Calculated properties

HSE06 gives LaPt3Au9 in C2/m a calculated band gap of 0.00 eV. HSE06 gives NaLi2TcO4 in I-42m a calculated band gap of 2.95 eV. HSE06 predicts that C8H9BF5NS in P-1 has a calculated band gap of 4.76 eV. r2SCAN+rVV10 predicts that Sc2InTe4 in Cmcm has a calculated band gap of 0.00 eV. HSE06 predicts that CoNb2O6 in P42/mnm has a calculated band gap of 3.14 eV. HSE06 gives TlC6OF5 in P-1 a calculated band gap of 3.62 eV. r2SCAN predicts that Ag2AuZn8 in C2/m has a calculated band gap of 0.00 eV. r2SCAN gives LiPt(SO4)2 in C2/m a calculated band gap of 1.26 eV.